Computed values

When MoNbS8W2 (space group Pmm2) (-1% biaxial strain in the (010) plane) is calculated with PBE+D3(BJ), the lattice parameter along the a axis is 3.161 angstrom, the cell length b is 12.01 angstrom, the cell parameter along the c axis is 5.482 angstrom, the mass density is 6.490 g cm⁻³, the avg. NN distance r_NN is 2.405 angstrom and the shortest center-to-vertex distance in the Mo coordination polyhedron is 2.402 angstrom.
We ran PBEsol on a sheet of CrTaSe4 and found that its lattice parameter along the a axis is 3.446 angstrom, its cell length b is 5.860 angstrom, its avg. NN distance r_NN is 2.496 angstrom, its thickness between the outermost atoms is 3.216 angstrom, its shortest center-to-vertex distance in the Ta coordination polyhedron is 2.551 angstrom and its longest Ta–neighbour distance in the first coordination sphere is 2.574 angstrom.
We ran PBEsol on NiPtSi2 (space group Pmn2_1) and found that its lattice parameter along the a axis is 3.499 angstrom, its cell length b is 5.341 angstrom, its cell parameter along the c axis is 5.755 angstrom, its mass density is 9.572 g cm⁻³, its avg. NN distance r_NN is 2.345 angstrom and its shortest center-to-vertex distance in the Si coordination polyhedron is 2.341 angstrom.
We ran r2SCAN on CrMoN4W2 (space group P-3m1) (remark: doubtful) and found that its lattice parameter along the a axis is 2.834 angstrom, its cell parameter along the c axis is 11.09 angstrom, its mass density is 12.31 g cm⁻³, its avg. NN distance r_NN is 2.128 angstrom, its shortest center-to-vertex distance in the N coordination polyhedron is 2.094 angstrom and its longest N–neighbour distance in the first coordination sphere is 2.233 angstrom.